Task: estimate the r2SCAN result for Pd4Be3Al in P4/mmm.
Answer: electrical resistivity at 300 K 9.2 μΩ cm

Task: estimate the r2SCAN result for Li3NbO4 in P63mc (remark: without LO-TO splitting).
Answer: highest-frequency Γ mode without LO–TO splitting 826 1/cm

Q: What does r2SCAN give for Au4O(SO4) in P-4?
A: The volume is 20.0 A^3/atom.

Q: What does PBE give for CaCdGe in P4/nmm?
A: The volume is 24.3 A^3/atom.

Task: estimate the HSE06 result for TlBO3 in R-3c.
Answer: theoretical minimum vertical gap between the valence and conduction bands 2.79 eV

Task: estimate the r2SCAN result for LiBiO3 in R-3.
Answer: volume 12.4 A^3/atom

Task: estimate the r2SCAN result for LiAlF4 in F-43m.
Answer: static dielectric constant κ 2.3

Q: What does r2SCAN give for CsB(OH)4 in P4212 (no spin)?
A: The theoretical bandgap is 5.70 eV.